{"formula": "cubic lithium platinum boride Li₂Pt₃B", "sg": "P4₃32", "xc": "r2SCAN meta-GGA", "zz component of the Pt electric-field-gradient tensor in its principal axis system [×10²¹ V/m²]": -28.3, "η of the EFG at Pt": 0.50}
{"formula": "monoclinic yttrium iridium indium germanide Y₄IrInGe₄", "sg": "C2/m", "xc": "r2SCAN meta-GGA", "zz component of the Ir electric-field-gradient tensor in its principal axis system [×10²¹ V/m²]": 13.9, "η of the EFG at Ir": 0.83, "abs(C_Q) for Ir [MHz]": 274, "highest Ir NQR frequency [MHz]": 152}
{"formula": "orthorhombic yttrium rhodium iridium boride Y₂Rh₃Ir₂B₄", "sg": "Fmmm", "xc": "r2SCAN meta-GGA", "zz component of the Ir electric-field-gradient tensor in its principal axis system [×10²¹ V/m²]": -11.6, "η of the EFG at Ir": 0.87, "abs(C_Q) for Ir [MHz]": 229, "highest Ir NQR frequency [MHz]": 128}
{"formula": "cubic strontium iridium phosphide SrIrP", "sg": "P2₁3", "xc": "r2SCAN meta-GGA", "zz component of the Ir electric-field-gradient tensor in its principal axis system [×10²¹ V/m²]": 32.1, "η of the EFG at Ir": 0.00}
{"formula": "trigonal potassium iridium beryllium hydride KIrBeH₆", "sg": "P312", "xc": "r2SCAN meta-GGA", "zz component of the Ir electric-field-gradient tensor in its principal axis system [×10²¹ V/m²]": 14.7, "η of the EFG at Ir": 0.00}
{"formula": "HgZnS2", "sg": "P-4m2", "xc": "r2SCAN meta-GGA", "zz component of the Hg electric-field-gradient tensor in its principal axis system [×10²¹ V/m²]": -9.23, "η of the EFG at Hg": 0.00, "abs(C_Q) for Hg [MHz]": 86.3, "highest Hg NQR frequency [MHz]": 43.2}
{"formula": "Sc2IrGa3", "sg": "P63/mmc", "xc": "r2SCAN meta-GGA", "zz component of the Ir electric-field-gradient tensor in its principal axis system [×10²¹ V/m²]": 10.7, "η of the EFG at Ir": 0.00}
{"formula": "orthorhombic Mg₈Ir₂Pt intermetallic", "sg": "Immm", "xc": "r2SCAN meta-GGA", "zz component of the Ir electric-field-gradient tensor in its principal axis system [×10²¹ V/m²]": 3.23, "η of the EFG at Ir": 0.49, "abs(C_Q) for Ir [MHz]": 63.8, "highest Ir NQR frequency [MHz]": 33.1, "zz component of the Pt electric-field-gradient tensor in its principal axis system [×10²¹ V/m²]": 5.62, "η of the EFG at Pt": 0.29}
{"formula": "tetragonal Pt₂RhIn intermetallic", "sg": "P4/mmm", "xc": "r2SCAN meta-GGA", "zz component of the Pt electric-field-gradient tensor in its principal axis system [×10²¹ V/m²]": -7.11, "η of the EFG at Pt": 0.47}
{"formula": "orthorhombic PtAu₃Ga₂ intermetallic", "sg": "Cmc2₁", "xc": "r2SCAN meta-GGA", "zz component of the Pt electric-field-gradient tensor in its principal axis system [×10²¹ V/m²]": 9.31, "η of the EFG at Pt": 0.72}
{"formula": "tetragonal rhodium iridium indium boride Rh₂IrInB", "sg": "P4/mmm", "xc": "r2SCAN meta-GGA", "zz component of the Rh electric-field-gradient tensor in its principal axis system [×10²¹ V/m²]": -1.91, "η of the EFG at Rh": 0.04, "zz component of the Ir electric-field-gradient tensor in its principal axis system [×10²¹ V/m²]": -23.2, "η of the EFG at Ir": 0.00, "abs(C_Q) for Ir [MHz]": 458, "highest Ir NQR frequency [MHz]": 229}
{"formula": "tetragonal PdPt₂Zn₃ intermetallic", "sg": "P4/mmm", "xc": "r2SCAN meta-GGA", "zz component of the Pt electric-field-gradient tensor in its principal axis system [×10²¹ V/m²]": 16.9, "η of the EFG at Pt": 0.00}
{"formula": "orthorhombic CaIrGaAl₃ intermetallic", "sg": "Pmma", "xc": "r2SCAN meta-GGA", "zz component of the Ir electric-field-gradient tensor in its principal axis system [×10²¹ V/m²]": 6.86, "η of the EFG at Ir": 0.53}
{"formula": "Ta2Pt3Zn", "sg": "P4/mmm", "xc": "r2SCAN meta-GGA", "zz component of the Ta electric-field-gradient tensor in its principal axis system [×10²¹ V/m²]": 3.93, "abs(C_Q) for Ta [MHz]": 301, "highest Ta NQR frequency [MHz]": 64.5}
{"formula": "tetragonal LiPuIr intermetallic", "sg": "P4/nmm", "xc": "r2SCAN meta-GGA", "zz component of the Ir electric-field-gradient tensor in its principal axis system [×10²¹ V/m²]": -25.2, "η of the EFG at Ir": 0.09, "abs(C_Q) for Ir [MHz]": 498, "highest Ir NQR frequency [MHz]": 249}
{"formula": "tetragonal Ti₃Pt₂Ga intermetallic", "sg": "P4/mmm", "xc": "r2SCAN meta-GGA", "zz component of the Pt electric-field-gradient tensor in its principal axis system [×10²¹ V/m²]": -9.56, "η of the EFG at Pt": 0.00}